Computed values

Compound & Space group & Case & Method & Result \\
\hline
cubic Laves phase CeNi$_{2}$ & - & Gd$_\text{Ce}$, 1 in every 8 substituted & r2SCAN & density of states N(E) averaged over approximately E$_{F}$ ± 0.4 eV 1.852 states/eV per atom; DOS spin polarization near E$_{F}$ 19.55 %; net spin magnetic moment per cell 9.263 μB; maximum spin magnetic moment on a single atom 6.853 μB \\
epsilon-Fe$_{5}$Al$_{8}$ & - & Bi$_\text{Fe}$ (13-fold site), 1 in every 10 substituted & r2SCAN & density of states N(E) averaged over approximately E$_{F}$ ± 0.4 eV 0.427 states/eV per atom; DOS spin polarization near E$_{F}$ -21.67 %; net spin magnetic moment per cell 16.32 μB; maximum spin magnetic moment on a single atom 2.387 μB \\
ZrCu$_{7}$Al$_{5}$ & Cm & - & LDA & density of states N(E) averaged over approximately E$_{F}$ ± 0.4 eV 0.293 states/eV per atom \\
SrMgPd$_{5}$P$_{2}$ & P4/mmm & neutral Mg$_\text{i}$, periodic cell with 36 atoms & HSE06 & density of states N(E) averaged over approximately E$_{F}$ ± 0.4 eV 0.201 states/eV per atom \\
Zr$_{5}$Sb$_{3}$P & P6$_{3}$/mcm & neutral V$_\text{Sb}$, periodic cell with 36 atoms & r2SCAN & density of states N(E) averaged over approximately E$_{F}$ ± 0.4 eV 0.539 states/eV per atom \\
MgPd$_{5}$Te & P4/mmm & - & mBEEF & density of states N(E) averaged over approximately E$_{F}$ ± 0.4 eV 0.282 states/eV per atom \\
Ti$_{4}$RuNi$_{3}$ & P4/mmm & - & HISS & density of states N(E) averaged over approximately E$_{F}$ ± 0.4 eV 0.750 states/eV per atom \\
Y2CuGa & P4/mmm & Li substituting for Ga, 1 in 8 & r2SCAN & density of states N(E) averaged over approximately E$_{F}$ ± 0.4 eV 0.666 states/eV per atom \\